DFT results

CoMnB2 (Pmc21), (010) facet, 4.0 Å film / PBEsol / vacuum work function: 4.73 eV
Pd3MgP (P21/m), (010) facet, 7.8 Å film / optB86b-vdW / vacuum work function: 4.69 eV
Pt3Ag7 (Pmm2), (110) surface, 9.2 Å film / PBEsol / vacuum work function: 4.98 eV
Ag2RuSc3, (110) film, about 9 Å thick (on the ordered crystal's own axes) / PBEsol / vacuum work function: 3.78 eV
Au3Mn, (100) film, about 8 Å thick / WC / vacuum work function: 4.56 eV
ZnCuScMg (F-43m), (110) facet, 4.5 Å film / HSE06 / vacuum work function: 3.84 eV
UFe2Si2 (I4/mmm), (100) surface, 3.9 Å film / r²SCAN (remark: doubtful) / vacuum work function: 4.36 eV
WTaS4 (Pmmn), sheet, 1 layer / rVV10 / vacuum work function: 5.97 eV
Ni4HfP2 (P42/mnm), (001) facet, 8.8 Å film / r²SCAN+rVV10 / vacuum work function: 4.63 eV
CuPtRhNb (I-4m2), (100) facet, 7.8 Å film / vdW-DF3-opt1 / vacuum work function: 4.90 eV
IrMnLiO6 (P312), (11-20) facet, 10.0 Å film / PBEsol (remark: doubtful) / vacuum work function: 6.33 eV
AlPt2Y (P63/mmc), (10-10) facet, 3.7 Å film / MVS / vacuum work function: 3.35 eV
SnMg3SrN4 (Cm), (010) facet, 5.2 Å film / optPBE-vdW (remark: doubtful) / vacuum work function: 4.05 eV
ZnRuSrP (P4/nmm), (101) facet, 11.1 Å film / vdW-DF2 / vacuum work function: 3.93 eV
Ti2CO (I41/amd), (110) facet, 9.0 Å film / HSE06 / vacuum work function: 3.03 eV
Pt3Cu4 (C2/m), (001) surface, 12.2 Å film / r²SCAN+SOC / vacuum work function: 4.80 eV
In3RhIr2Mg3 (P-62m), (10-10) facet, 13.2 Å film / HSE06 (remark: doubtful: the k-mesh, or the interpolation on it, may be too coarse) / vacuum work function: 4.08 eV
PdNi3 (P4/mmm), (110) surface, 5.5 Å film / mBEEF / vacuum work function: 4.85 eV
IrTa (P4/mmm), (110) facet, 10.1 Å film / r²SCAN+SOC / vacuum work function: 4.72 eV
Ca3Sn (P63/mmc), (0001) surface, 11.1 Å film / HSE06 / vacuum work function: 3.14 eV
ZnCuPt2 (R-3m), (11-20) facet, 4.1 Å film / optB88-vdW / vacuum work function: 5.07 eV
ZnCuTi4 (P4/mmm), (110) facet, 8.2 Å film / r²SCAN / vacuum work function: 4.17 eV
Ag2TiHf (P4mm), (110) facet, 4.7 Å film / r²SCAN / vacuum work function: 4.04 eV
RuTiSi (Pnma), (100) facet, 12.1 Å film / HISS / vacuum work function: 4.63 eV